DFT results

PdTeSe (No. 156) / PBE (remark: doubtful: it includes the strain energy of another functional's geometry) / alloy formation enthalpy from the P3̄m1 parent compounds PdTe₂ and PdSe₂: -17.63 meV atom⁻¹